Compound, Space group, Case, Method, Remark, Result
Y₃Au₂Ge₄ (001), "C2/m, monoclinic", film thickness 16.0 Å, r2SCAN-L, -, DOS near EF (about ±0.2 eV) 0.380 states/eV per atom
Ni₅CuAl₄ (110), "P4/mmm, tetragonal", film thickness 8.1 Å, r2SCAN meta-GGA, doubtful, DOS near EF (about ±0.2 eV) 0.512 states/eV per atom
1T-titanium ditelluride, "P3̄m1, trigonal", -, GGA-PBEsol, -, DOS near EF (about ±0.2 eV) 0.492 states/eV per atom; Fermi-surface average of vF 4.110 10⁵ m/s
Sc₂RhZn (110), "Fm3̄m, cubic", film thickness 4.6 Å, GGA-PBEsol, -, DOS near EF (about ±0.2 eV) 1.088 states/eV per atom